First-principles data

one-shot HSE06 on r²SCAN+rVV10 orbitals and geometries predicts that a free-standing (111) film of 5 cation layers cut from polar orthorhombic (Pca21) ZrO2 (polar axis c, with 6 H2O taken up on each face per 46 Å² cell) (remark: not checked against measurements; some molecules are loosely bound and turn easily; sensitive to the arrangement of H) has an ionization potential change ΔI compared with the bare slab (bulk valence band top to vacuum level, both faces averaged) of -1.00 eV.
one-shot HSE06 on r²SCAN+rVV10 orbitals and geometries gives a self-supporting (101)-cut sheet of tetragonal anatase (I41/amd) TiO2 made up of 4 layers of cations (2×1 slab, coverage of 2 H2O per 39 Å² on each face) (remark: not checked against measurements; sensitive to the arrangement of H) an ionization potential change ΔI compared with the bare slab (bulk valence band top to vacuum level, both faces averaged) of -1.10 eV.
one-shot HSE06 on r²SCAN+rVV10 orbitals and geometries gives a free-standing (011) film of 8 cation layers cut from monoclinic (P21/c) Hf0.5Zr0.5O2 (Hf and Zr in alternate planes, with 3 H2O taken up on each face per 38 Å² cell) (remark: not checked against measurements; sensitive to the arrangement of H) an ionization potential change ΔI compared with the bare slab (bulk valence band top to vacuum level, both faces averaged) of -0.37 eV.
one-shot HSE06 on r²SCAN+rVV10 orbitals and geometries predicts that a free-standing (010) film of 6 cation layers cut from monoclinic (P21/c) HfO2 (with 4 H2O taken up on each face per 26 Å² cell) (remark: not checked against measurements; some molecules are loosely bound and turn easily; sensitive to the arrangement of H) has an ionization potential change ΔI compared with the bare slab (bulk valence band top to vacuum level, both faces averaged) of -2.65 eV.
one-shot HSE06 on r²SCAN+rVV10 orbitals and geometries predicts that a free-standing (0001) film of 8 cation layers cut from α (corundum, R-3c) Al2O3 (indexed on a 4.8 × 4.8 × 13.0 Å cell, with 1 × (O replaced by NH) on each face per 20 Å² cell) (remark: not checked against measurements; sensitive to the arrangement of H) has an ionization potential change ΔI compared with the bare slab (bulk valence band top to vacuum level, both faces averaged) of -0.40 eV.
one-shot HSE06 on r²SCAN+rVV10 orbitals and geometries predicts that a freestanding (100) film of cubic-phase CeO2 (fluorite, space group Fm-3m) with a thickness of 6 cation layers (H2O coverage of 1 per 29 Å² on each side) (remark: not checked against measurements; sensitive to the arrangement of H) has an ionization potential change ΔI compared with the bare slab (bulk valence band top to vacuum level, both faces averaged) of -0.88 eV.
one-shot HSE06 on r²SCAN+rVV10 orbitals and geometries predicts that a free-standing (100) film of 8 cation layers cut from rock salt (Fm-3m) MgO (2×2 cell, with 4 H2O taken up on each face per 35 Å² cell) (remark: not checked against measurements; sensitive to the arrangement of H) has an ionization potential change ΔI compared with the bare slab (bulk valence band top to vacuum level, both faces averaged) of -0.48 eV.
one-shot HSE06 on r²SCAN+rVV10 orbitals and geometries predicts that the 6-cation-layer rutile (P42/mnm) SnO2(101) slab in vacuum (HF coverage of 1 per 27 Å² on each side) (remark: not checked against measurements; sensitive to the arrangement of H) has an ionization potential change ΔI compared with the bare slab (bulk valence band top to vacuum level, both faces averaged) of 0.62 eV.
one-shot HSE06 on r²SCAN+rVV10 orbitals and geometries gives a free-standing wurtzite (P6_3mc) AlN(10-10) slab with 6 cation layers (2×1 slab, coverage of 2 HF per 31 Å² on each face) (remark: not checked against measurements; sensitive to the arrangement of H) an ionization potential change ΔI compared with the bare slab (bulk valence band top to vacuum level, both faces averaged) of 2.23 eV.